Crystal; Case; Method; Ru-C distance (bond that the reaction breaks) [Å]; Ru-C Mayer bond order (bond that the reaction breaks); Al-C distance (bond that the reaction breaks) [Å]; Al-C Mayer bond order (bond that the reaction breaks); Ru-C distance (bond that the reaction forms) [Å]; Ru-C Mayer bond order (bond that the reaction forms)
reactant complex of the gas-phase ligand exchange Ru(CH2CHCH2)2(cod) + Al(CH3)3 → Ru(CH2CHCH2)(CH3)(cod) + Al(CH2CHCH2)(CH3)2; "singlet; cod: 1,5-cyclooctadiene"; ωB97X-D3(BJ); 2.16; 1.76; 1.97; 1.05; 4.89; 0.00